crystal  system  theory  remark  result
wurtzite AlN co-doped with Ca (12.5% of cation sites) and Sn (12.5% of cation sites)  stress-free, one quasi-random Al36Ca6Sn6N48 cell, single domain  LDA  the same calculation in r2SCAN+rVV10 missed its lab check  piezoelectric strain coefficient d33 9.0 pm/V; piezoelectric strain coefficient d31 -3.8 pm/V; piezoelectric strain coefficient d15 -4.6 pm/V; d33,f of a substrate-clamped film along the c axis 5.91 pm/V
pair of neutral Ti and Lu atoms in vacuum  lowest electronic state found, head-on collision, by centre-of-mass energy  scalar-relativistic PBE0  not checked against measurements  minimum interatomic separation R_min in a collision at 1000 eV 0.611 Å; minimum interatomic separation R_min in a collision at 3000 eV 0.4386 Å